Computed values

formula & space group & functional & result \\
\hline
Y₂NiIn₂Sn₄ & Cmmm, No. 65 & r2SCAN meta-GGA & nearest-neighbour Ni–In distance 2.67 Å; nearest-neighbour Ni–Sn distance 2.67 Å; distance between nearest tin atoms 2.98 Å; nearest-neighbour Y–Sn distance 3.14 Å \\
PaCuSi & P6₃/mmc, No. 194 & r2SCAN meta-GGA & nearest-neighbour Cu–Si distance 2.30 Å; nearest-neighbour Pa–Cu distance 3.04 Å \\
Li₂GeO₃ & C2/m, No. 12 & r2SCAN meta-GGA & nearest-neighbour Ge–O distance 1.90 Å; nearest-neighbour Li–O distance 2.01 Å \\
RbAcNb2O7 & P4/mmm & r2SCAN meta-GGA & nearest-neighbour Nb–O distance 1.77 Å; nearest-neighbour Ac–O distance 2.76 Å; nearest-neighbour Rb–O distance 3.15 Å \\
Ca₆VN₅ & P6₃/mcm, No. 193 & r2SCAN meta-GGA & nearest-neighbour V–N distance 1.80 Å; nearest-neighbour Ca–N distance 2.40 Å \\
CuGa₅ & I4/mcm, No. 140 & r2SCAN meta-GGA & nearest-neighbour Cu–Ga distance 2.49 Å \\
Sc₈Al₂Sn & C2/m, No. 12 & r2SCAN meta-GGA & nearest-neighbour Sc–Al distance 2.86 Å; nearest-neighbour Sc–Sn distance 3.00 Å \\
Y₃Ni₂Si₄ & C2/m, No. 12 & r2SCAN meta-GGA & nearest-neighbour Ni–Si distance 2.31 Å; nearest-neighbour Y–Si distance 2.90 Å \\
NaBa₄Ge₃S₁₀Cl & P6₃, No. 173 & r2SCAN+rVV10 & nearest-neighbour Ge–S distance 2.16 Å; nearest-neighbour Na–S distance 2.76 Å; nearest-neighbour Na–Cl distance 2.89 Å; nearest-neighbour Ba–S distance 2.93 Å \\
Na8EuSn6 & P21/m & r2SCAN meta-GGA & distance between nearest tin atoms 2.83 Å; nearest-neighbour Na–Sn distance 3.09 Å; nearest-neighbour Eu–Sn distance 3.46 Å \\
Li₂TiOS₂ & P2₁/c, No. 14 & r2SCAN meta-GGA & nearest-neighbour Ti–O distance 1.84 Å; nearest-neighbour Li–O distance 2.07 Å; nearest-neighbour Ti–S distance 2.22 Å; nearest-neighbour Li–S distance 2.51 Å \\
MnCu2Au6 & C2/m & r2SCAN meta-GGA & nearest-neighbour Mn–Au distance 2.68 Å; nearest-neighbour Cu–Au distance 2.74 Å \\
CuAs2O6 & C2/c & r2SCAN+U & nearest-neighbour As–O distance 1.64 Å; nearest-neighbour Cu–O distance 1.94 Å \\
PbCePuO₂ & I4mm, No. 107 & r2SCAN meta-GGA & nearest-neighbour Ce–O distance 2.31 Å; nearest-neighbour Pu–O distance 2.32 Å; nearest-neighbour Pb–Pu distance 3.54 Å \\
PbTi₄S₈ & R3̄m, No. 166 & r2SCAN meta-GGA & nearest-neighbour Ti–S distance 2.43 Å; nearest-neighbour Pb–S distance 2.90 Å \\
Y₂HfS₅ & Cmcm, No. 63 & r2SCAN+rVV10 & nearest-neighbour Hf–S distance 2.45 Å; nearest-neighbour Y–S distance 2.65 Å \\
Pt8Al2Si & C2/m & r2SCAN meta-GGA & nearest-neighbour Pt–Si distance 2.41 Å; nearest-neighbour Pt–Al distance 2.51 Å \\
Rb₃Ac₃NpSe₈ & R3̄m, No. 166 & r2SCAN+rVV10 & nearest-neighbour Np–Se distance 2.87 Å; nearest-neighbour Ac–Se distance 3.10 Å; nearest-neighbour Rb–Se distance 3.47 Å \\
YRu₄As₁₂ & Im3̄, No. 204 & r2SCAN meta-GGA & nearest-neighbour Ru–As distance 2.45 Å; nearest-neighbour Y–As distance 3.23 Å \\
Cs₆I₃Br₂F & C2/m, No. 12 & r2SCAN+rVV10 & nearest-neighbour Cs–F distance 3.13 Å; nearest-neighbour Cs–Br distance 3.57 Å; nearest-neighbour Cs–I distance 3.71 Å \\
Ge₂IF₃ & C222₁, No. 20 & r2SCAN+rVV10 & nearest-neighbour Ge–F distance 1.87 Å; nearest-neighbour Ge–I distance 3.10 Å \\
HfTiCSe & R3m & r2SCAN meta-GGA & nearest-neighbour Hf–C distance 2.24 Å; nearest-neighbour Ti–C distance 2.26 Å; nearest-neighbour Ti–Se distance 2.64 Å \\
Zr₂BiS & R3m, No. 160 & r2SCAN meta-GGA & nearest-neighbour Zr–S distance 2.56 Å; nearest-neighbour Zr–Bi distance 3.04 Å \\
Ba₂Sr₂Au₃ & I2₁3, No. 199 & r2SCAN meta-GGA & nearest-neighbour Ba–Au distance 3.20 Å; nearest-neighbour Sr–Au distance 3.24 Å \\